Formula, System, Method, Remark, Result
Ru(10-10) + 1.1 F nm⁻² (terrace), "etch step *RuO2 + *F → RuO2F(g) (the Ru is an adatom, and takes F from the terrace), 0.92 nm² cell", RPBE//r²SCAN+rVV10, not checked against measurements; its electronic state is in doubt; r2SCAN+rVV10's magnetism here may be an artefact, reaction energy with the products still adsorbed 0.37 eV
reaction H2* + I* → HI* + H* on Si/Ti-terminated Ti5Si3(0001), -, optB88-vdW//rev-vdW-DF2, not checked against measurements; the program warned about an electronic state, ΔE_rxn (species adsorbed separately) 1.17 eV
"CHCC* → CCC* + H* on η2-CuAl(001) (Al/Cu-terminated, axis convention b < c < a)", -, RPBE//rev-vdW-DF2, not checked against measurements, ΔE_rxn (species adsorbed separately) 1.54 eV
Si22C22O33H66 model of organosilicate glass (SiCOH) with a methyl-to-silicon ratio of 1, "reaction Si-CH3 + CH3OH → Si-OCH3 + CH4 of one molecule with one Si-CH3 bond, lowest found in a search over such bonds", PBE0-D3(BJ) on r²SCAN+rVV10 geometries, the same calculation in r2SCAN+rVV10 missed its lab check on reaction energies; the glass is a bond-switching model, "energy change on reaction (starting from the free gas and the empty glass, by-product lost to the gas phase, negative if energetically favoured) -1.28 eV"
dmap* + H2O2* → Hdmap* + OOH* on Cu(111), "Hdmap: 1-dimethylamino-2-propanol, dmap: 1-dimethylamino-2-propoxide", RPBE//rev-vdW-DF2, not checked against measurements, ΔE_rxn (species adsorbed separately) 0.12 eV
the reaction H2* → 2 H* on Al-terminated γ-TiAl(110) precovered with 10.2 CH3 per nm², 1.37 nm² cell, optB88-vdW//rev-vdW-DF2, not checked against measurements; the surface itself rearranges; the layer rearranges into a lower form than its reference; the layer has a lower arrangement that the search missed; may include a further rebuilding of the surface, ΔE_rxn (species adsorbed separately) -1.43 eV
otherwise clean germanium (001)-(2×1) surface, "reaction PH* → P* + H* (decomposition of an adsorbed fragment; the group's H moves to a surface Ge atom that is two bonds from its site) bridging the two atoms of one dimer (Ge and Ge), 2.56 nm² cell", RPBE//r²SCAN+rVV10, not checked against measurements; other bonds change too; the surface rearranged as it relaxed, ΔE_rxn 0.60 eV
dissociation of adsorbed cyclo[C(CF3)CHC(CF3)OSiHO] into cyclo[C(CF3)CHC(CF3)OSiO]* and H* on Ir(111), -, optB88-vdW//rev-vdW-DF2, not checked against measurements, ΔE_rxn (species adsorbed separately) 0.25 eV